RPBE gives ordered ZnS₀.₅Se₀.₅ in R3̄m a density of states within about 0.2 eV of the Fermi energy of 0.195 states/eV per atom and a Fermi-surface average of vF of 3.744 10⁵ m/s.
PET-OMat-S (machine-learned potential) predicts that Mg₆Zn₂GaN in P4/mmm (remark: without LO-TO splitting) has a highest Γ-point phonon frequency of 646 cm⁻¹.
r²SCAN gives ordered Zr₀.₅Ti₀.₅O₂ in P2₁2₁2 an atomic volume of 11.4 Å3/atom.
PBE predicts that Al3As2Sb in P3m1 (-3% biaxial strain in the (11-20) plane) (remark: without LO-TO splitting) has a highest Γ-point phonon frequency of 378 cm⁻¹.